Computed values

Within HSE06 on r2SCAN geometries, a Zn atom (neighbours O at 1.85, 1.94, 1.99 and 2.28 Å; nearest metal Zn at 2.78 Å; 2.86 Å from the defect) at an O vacancy (charge +2; the missing O was bonded to 1 In, 1 Ga and 2 Zn; nearest metals Zn at 2.6 Å, Zn at 2.9 Å, Ga at 3.1 Å, In at 3.1 Å and In at 3.4 Å) in In-Ga-Zn oxide (amorphous, 3:1:2 metal atomic ratio) (remark: such values missed their lab check; a learned potential made the glass; includes a lasting rearrangement of the glass) is found to have an electric quadrupole interaction constant C_Q(⁶⁷Zn) of 40.2 MHz and a quadrupolar asymmetry parameter ηQ of 0.79.
A Zn atom (bonded to 5 O; 3.76 Å from the defect) at an O vacancy holding two H (charge +2; as one H on metal and a hydroxyl; the missing O was bonded to 4 In; nearest metals In at 2.0 Å, In at 2.1 Å, In at 2.4 Å, In at 2.6 Å and In at 3.5 Å) in amorphous indium-zinc oxide (1:1 In:Zn) was studied in LAK on r2SCAN geometries (remark: such values missed their lab check; a learned potential made the glass), where its electric quadrupole interaction constant C_Q(⁶⁷Zn) equals -25.7 MHz.
Within HSE06 on r2SCAN geometries, a Zn atom (bonded to 5 O; to 4 O without the defect; 3.71 Å from the defect) at an O vacancy holding one H (charge -1; as H on metal; the missing O was bonded to 1 In and 2 Ga; nearest metals Ga at 1.5 Å, Zn at 1.6 Å, Zn at 2.3 Å, Ga at 2.5 Å and Ga at 3.0 Å) in am-InGaZnO4 (remark: such values missed their lab check; a learned potential made the glass; metals trap two of the electrons, and in HSE06 such forms are almost never as stable as charge +1) is found to have an electric quadrupole interaction constant C_Q(⁶⁷Zn) of 21.9 MHz.
A Zn atom (bonded to 4 O at 1.95 to 1.99 Å) in In-Ga-Zn oxide (amorphous, 1:3:2 metal atomic ratio) (defect-free, quenched sample 2) was studied in LAK on r2SCAN geometries (remark: such values missed their lab check; a learned potential made the glass; the sign means little, as η is near 1), where its electric quadrupole interaction constant C_Q(⁶⁷Zn) equals 10.2 MHz.
Within r²SCAN, a Zn atom (with a share of the trapped electrons; neighbours O at 1.96 and 2.01 Å; nearest metal Zn at 2.53 Å; 1.6 Å from the defect) at an O vacancy (charge 0; the missing O was bonded to 4 Zn; nearest metals Zn at 1.5 Å, Zn at 1.6 Å, Zn at 2.3 Å, Zn at 2.4 Å and Zn at 3.6 Å) in amorphous gallium-zinc oxide (1:5 Ga:Zn) (remark: such values missed their lab check; a learned potential made the glass) is found to have an electric quadrupole interaction constant C_Q(⁶⁷Zn) of 40.0 MHz and a quadrupolar asymmetry parameter ηQ of 0.67.
A Zn atom (bonded to 5 O; to 4 O without the defect; 3.71 Å from the defect) at an O vacancy (charge 0; the missing O was bonded to 2 In and 1 Zn; nearest metals In at 1.7 Å, Zn at 1.8 Å, In at 1.9 Å, In at 3.3 Å and Zn at 3.3 Å) in In-Ga-Zn oxide (amorphous, 3:1:1 metal atomic ratio) was studied in HSE06 on r2SCAN geometries (remark: such values missed their lab check; a learned potential made the glass; it may ionize in a larger cell; includes a lasting rearrangement of the glass), where its electric quadrupole interaction constant C_Q(⁶⁷Zn) equals -16.4 MHz.
Within r²SCAN, a Zn atom (bonded to 4 O; 3.53 Å from the defect) at an O vacancy (charge 0; the missing O was bonded to 1 Ga and 2 Zn; nearest metals Ga at 1.6 Å, Zn at 1.7 Å, Zn at 1.8 Å, In at 3.0 Å and Ga at 3.4 Å) in In-Ga-Zn oxide (amorphous, 5:1:3 metal atomic ratio) (remark: such values missed their lab check; a learned potential made the glass) is found to have an electric quadrupole interaction constant C_Q(⁶⁷Zn) of 40.6 MHz and a quadrupolar asymmetry parameter ηQ of 0.42.
Within LAK on r2SCAN geometries, a Zn atom (bonded to 4 O; to 5 O without the defect; 2.04 Å from the defect) at an O vacancy (charge 0; the missing O was bonded to 1 Ga and 3 Zn; nearest metals Ga at 1.4 Å, Zn at 1.7 Å, Zn at 2.0 Å, Zn at 2.2 Å and In at 2.9 Å) in In-Ga-Zn oxide (amorphous, 1:1:2 metal atomic ratio) (remark: such values missed their lab check; a learned potential made the glass) is found to have an electric quadrupole interaction constant C_Q(⁶⁷Zn) of -28.3 MHz.
Within r²SCAN, a Zn atom (bonded to 4 O; 3.72 Å from the defect) at an O vacancy holding one H (charge -1; as H on metal; the missing O was bonded to 1 Ga and 3 Zn; nearest metals Ga at 1.7 Å, Zn at 2.0 Å, Zn at 2.7 Å, Zn at 3.1 Å and Zn at 3.2 Å) in In-Ga-Zn oxide (amorphous, 1:3:6 metal atomic ratio) (remark: such values missed their lab check; a learned potential made the glass; it may ionize in a larger cell; metals trap two of the electrons, and in HSE06 such forms are almost never as stable as charge +1; the sign means little, as η is near 1) is found to have an electric quadrupole interaction constant C_Q(⁶⁷Zn) of 32.3 MHz and a quadrupolar asymmetry parameter ηQ of 0.95.
A Zn atom (neighbours O at 1.93, 1.96 and 2.11 Å; H at 1.71 Å; nearest metal Zn at 2.84 Å; 1.71 Å from the defect) at an O vacancy holding one H (charge +1; as H on metal; the missing O was bonded to 4 Zn; nearest metals Zn at 1.8 Å, Zn at 2.0 Å, Zn at 2.5 Å, Zn at 3.0 Å and Ga at 3.0 Å) in amorphous Ga-Zn oxide (Ga:Zn = 1:2) was studied in LAK on r2SCAN geometries (remark: such values missed their lab check; a learned potential made the glass; the sign means little, as η is near 1), where its electric quadrupole interaction constant C_Q(⁶⁷Zn) equals 20.5 MHz and its quadrupolar asymmetry parameter ηQ equals 0.88.
A Zn atom (with a share of the trapped electrons; neighbours O at 1.98, 2.00 and 2.13 Å; nearest metal Zn at 2.56 Å; 1.74 Å from the defect) at an O vacancy (charge 0; the missing O was bonded to 4 Zn; nearest metals Zn at 1.7 Å, Zn at 1.9 Å, Zn at 2.1 Å, Zn at 2.8 Å and Zn at 2.9 Å) in amorphous In-Zn oxide (In:Zn = 1:5) was studied in r²SCAN (remark: such values missed their lab check; a learned potential made the glass; it may ionize in a larger cell), where its electric quadrupole interaction constant C_Q(⁶⁷Zn) equals 11.1 MHz and its quadrupolar asymmetry parameter ηQ equals 0.12.
Within r2SCAN with semicore states, a Zn atom (bonded to 4 O at 1.96 to 2.08 Å) in In-Ga-Zn oxide (amorphous, 2:1:3 metal atomic ratio) (defect-free, quenched sample 1) (remark: such values missed their lab check; a learned potential made the glass; the sign means little, as η is near 1) is found to have an electric quadrupole interaction constant C_Q(⁶⁷Zn) of 19.1 MHz.
A Zn atom (bonded to 5 O; 3.78 Å from the defect) at interstitial H (charge -1; as H on metal; nearest metals Zn at 1.7 Å, Zn at 1.8 Å, Zn at 2.2 Å, Zn at 2.7 Å and Zn at 2.9 Å) in In-Ga-Zn oxide (amorphous, 1:1:4 metal atomic ratio) was studied in HSE06 on r2SCAN geometries (remark: such values missed their lab check; a learned potential made the glass; usually not the lowest form at this charge), where its electric quadrupole interaction constant C_Q(⁶⁷Zn) equals 27.2 MHz.
A Zn atom (bonded to 4 O; to 5 O without the defect; 2.57 Å from the defect) at an O vacancy (charge +2; the missing O was bonded to 2 In and 2 Zn; nearest metals Zn at 1.9 Å, In at 2.2 Å, In at 2.3 Å, Zn at 2.6 Å and Ga at 3.2 Å) in In-Ga-Zn oxide (amorphous, 5:1:6 metal atomic ratio) was studied in LAK on r2SCAN geometries (remark: such values missed their lab check; a learned potential made the glass), where its electric quadrupole interaction constant C_Q(⁶⁷Zn) equals 25.3 MHz.
A Zn atom (bonded to 4 O; 3.39 Å from the defect) at an O vacancy holding one H (charge -1; as H on metal; the missing O was bonded to 1 In, 1 Ga and 1 Zn; nearest metals Zn at 1.8 Å, In at 1.8 Å, In at 2.8 Å, In at 2.9 Å and Ga at 3.1 Å) in In-Ga-Zn oxide (amorphous, 4:2:3 metal atomic ratio) was studied in r²SCAN (remark: such values missed their lab check; a learned potential made the glass; metals trap two of the electrons, and in HSE06 such forms are almost never as stable as charge +1), where its electric quadrupole interaction constant C_Q(⁶⁷Zn) equals 18.1 MHz and its quadrupolar asymmetry parameter ηQ equals 0.79.
Within LAK on r2SCAN geometries, a Zn atom (bonded to 4 O; 3.17 Å from the defect) at interstitial H (charge +1; as a hydroxyl; nearest metals Ga at 2.3 Å, Ga at 2.5 Å, Zn at 2.6 Å, In at 2.7 Å and Zn at 3.2 Å) in In-Ga-Zn oxide (amorphous, 2:2:1 metal atomic ratio) (remark: such values missed their lab check; a learned potential made the glass) is found to have an electric quadrupole interaction constant C_Q(⁶⁷Zn) of 15.5 MHz.
A Zn atom (bonded to 5 O at 1.99 to 2.22 Å) in amorphous indium-zinc oxide (2:1 In:Zn) (defect-free, quenched sample 1) was studied in LAK on r2SCAN geometries (remark: such values missed their lab check; a learned potential made the glass), where its electric quadrupole interaction constant C_Q(⁶⁷Zn) equals 10.2 MHz.
A Zn atom (bonded to 4 O at 1.91 to 1.99 Å) in In-Ga-Zn oxide (amorphous, 1:2:1 metal atomic ratio) (defect-free, quenched sample 4) was studied in r²SCAN (remark: such values missed their lab check; a learned potential made the glass), where its electric quadrupole interaction constant C_Q(⁶⁷Zn) equals 17.5 MHz and its quadrupolar asymmetry parameter ηQ equals 0.57.
A Zn atom (bonded to 4 O; 3.23 Å from the defect) at an O vacancy (charge 0; the missing O was bonded to 2 In and 2 Zn; nearest metals In at 1.7 Å, Zn at 2.3 Å, In at 2.5 Å, Zn at 2.6 Å and Zn at 3.1 Å) in amorphous In-Zn oxide (In:Zn = 1:3) was studied in HSE06 on r2SCAN geometries (remark: such values missed their lab check; a learned potential made the glass; it may ionize in a larger cell; includes a lasting rearrangement of the glass), where its electric quadrupole interaction constant C_Q(⁶⁷Zn) equals 23.3 MHz.
Within LAK on r2SCAN geometries, a Zn atom (bonded to 4 O and 1 H; to 5 O without the defect; 2.03 Å from the defect) at an O vacancy holding two H (charge 0; as two H on metals; the missing O was bonded to 2 In and 1 Zn; nearest metals In at 2.0 Å, Zn at 2.3 Å, In at 2.4 Å, Ga at 2.8 Å and Ga at 3.4 Å) in In-Ga-Zn oxide (amorphous, 3:2:1 metal atomic ratio) (remark: such values missed their lab check; a learned potential made the glass) is found to have an electric quadrupole interaction constant C_Q(⁶⁷Zn) of 24.0 MHz.
A Zn atom (bonded to 4 O; 3.25 Å from the defect) at interstitial H (charge -1; as H on metal; nearest metals Zn at 1.6 Å, Ga at 2.6 Å, Zn at 2.6 Å, Zn at 3.0 Å and Ga at 3.1 Å) in amorphous Ga-Zn oxide (Ga:Zn = 1:1) was studied in HSE06 on r2SCAN geometries (remark: such values missed their lab check; a learned potential made the glass; usually not the lowest form at this charge), where its electric quadrupole interaction constant C_Q(⁶⁷Zn) equals 17.1 MHz.
A Zn atom (bonded to 4 O at 1.92 to 2.01 Å) in In-Ga-Zn oxide (amorphous, 2:1:1 metal atomic ratio) (defect-free, quenched sample 3) was studied in HSE06 on r2SCAN geometries (remark: such values missed their lab check; a learned potential made the glass), where its electric quadrupole interaction constant C_Q(⁶⁷Zn) equals 26.9 MHz.
Within HSE06 on r2SCAN geometries, a Zn atom (bonded to 4 O; 3.84 Å from the defect) at an O vacancy (charge +2; the missing O was bonded to 3 In and 2 Zn; nearest metals Zn at 2.2 Å, In at 2.4 Å, In at 2.4 Å, Zn at 2.4 Å and In at 2.6 Å) in amorphous indium-zinc oxide (1:2 In:Zn) (remark: such values missed their lab check; a learned potential made the glass) is found to have an electric quadrupole interaction constant C_Q(⁶⁷Zn) of 31.6 MHz.
A Zn atom (bonded to 4 O; 3.27 Å from the defect) at an O vacancy holding one H (charge +1; as H on metal; the missing O was bonded to 1 In and 2 Ga; nearest metals Ga at 2.0 Å, In at 2.0 Å, Ga at 2.4 Å, Ga at 3.5 Å and Zn at 3.5 Å) in amorphous In-Ga-Zn oxide (In:Ga:Zn = 2:3:1) was studied in HSE06 on r2SCAN geometries (remark: such values missed their lab check; a learned potential made the glass), where its electric quadrupole interaction constant C_Q(⁶⁷Zn) equals 15.6 MHz.